Calculated properties

At the HSE06 level, the (110) face of RhNi3Al4 in P4/mmm, tetragonal (thickness t = 10.2 Å) shows a work function Φ of 4.8 eV.
According to PBEsol, the (110) face of Ag9Cu in P4/mmm, tetragonal (thickness t = 4.1 Å) has a work function Φ of 4.6 eV.
At the HSE06 level, a (001) surface slab of Mg2Zr2Zn (slab thickness of about 10 Å, indexed in the ordered cell, Mg atoms nearest the surface replaced with Cd) shows a work function Φ of 3.4 eV.
At the r²SCAN level, the (10-11) face of RhPt4 in R-3m, rhombohedral (thickness t = 9.5 Å) shows a work function Φ of 5.5 eV.
At the r²SCAN level, the (100) face of SrTiIr in P4/nmm, tetragonal (thickness t = 8.6 Å) shows a work function Φ of 3.0 eV.
At the PBEsol level, the (110) face of Fe5Sb4 in I4/m, tetragonal (thickness t = 19.6 Å) shows a work function Φ of 4.5 eV.
At the HSE06 level, the (001) face of Ti5Co6Cu in Immm, orthorhombic (thickness t = 6.0 Å) shows a work function Φ of 4.6 eV.
At the r2SCAN+SOC level, the (100) face of YTe2 in P4/nmm, tetragonal (thickness t = 11.0 Å) shows a work function Φ of 5.4 eV.
At the PBEsol level, the (11-20) surface of PtAg3 in R-3m (5.6 Å film) shows a work function Φ of 4.4 eV.
At the HSE06 level, the (100) face of Ag2Sn in I4/mmm, tetragonal (thickness t = 9.1 Å) shows a work function Φ of 4.1 eV.
At the r²SCAN level, a (100) surface slab of Mg3Hf2TiN6 (slab thickness of about 13 Å, indexed in the ordered cell, Mg atoms nearest the surface replaced with Mn) shows a work function Φ of 3.1 eV.
According to rMS-RPBEl, the (001) face of AuSnSb in Pbca, orthorhombic (thickness t = 19.7 Å) has a work function Φ of 4.6 eV.